DFT results

With r²SCAN+rVV10, we obtain for a (102) slab of BiGaSn (I4mm, #107) a surface energy of 0.5 J/m².